First-principles data

r2SCAN predicts that Sc5Ir2Ga5(130) [Immm, no. 71] has a work function of 3.82 eV.
r2SCAN gives ordered Sc2Mg0.5Zn2.5(110) [P4/mmm, no. 123] a work function of 3.85 eV.
r2SCAN+rVV10 predicts that MoCr2(331) [Fd-3m, no. 227] (spin-restricted) has a work function of 4.38 eV.
r2SCAN gives Rb4BaF5(310) [I4/m, no. 87] a work function of 1.86 eV.
r2SCAN+rVV10 predicts that Hf2Sn(11-20) [P6_3/mmc, no. 194] has a work function of 4.23 eV.
r2SCAN gives ScHf3N2(20-21) [P-3m1, no. 164] a work function of 3.80 eV.
r2SCAN predicts that CaAg2Ga(001) [Pnma, no. 62] has a work function of 3.38 eV.
r2SCAN predicts that Tc5Si3(110) [I4/mcm, no. 140] has a work function of 4.86 eV.
r2SCAN predicts that RbAu3In4(113) [P4/mmm, no. 123] has a work function of 3.38 eV.
r2SCAN predicts that MnFe4Ga(01-2) [P-1, no. 2] has a work function of 3.96 eV.
PBEsol predicts that Cu2HfGa(10-16) [P6_3/mmc, no. 194] has a work function of 4.10 eV.
r2SCAN predicts that ZrCoP(013) [Pnma, no. 62] (spin-restricted) has a work function of 3.78 eV.